Q: What does r²SCAN molecular dynamics give for the recoil ejection of SiBr from the surface of Si(111) with singly terminated top-layer atoms (5.2 per nm² carrying Br instead of H, any others keeping H) (one run with SiBr recoiling as a unit at an initial 16.42 eV along the outward normal, bound to the surface by 3 Si–Si bonds, its Si starting 2.23 Å below the uppermost atom, 1.15 nm² supercell at 0 K)?
A: The magnetic moment within the SiBr's atomic spheres (at 9.63 fs) is 0.00 μB, the magnetic moment within the SiBr's atomic spheres (at 19.78 fs) is 0.00 μB, the magnetic moment within the SiBr's atomic spheres (at 30.3 fs) is 0.00 μB, the magnetic moment within the SiBr's atomic spheres (at 41.35 fs) is 0.00 μB, the magnetic moment within the SiBr's atomic spheres (at 54.94 fs) is 0.00 μB and the magnetic moment within the SiBr's atomic spheres (at 67.28 fs) is 0.15 μB.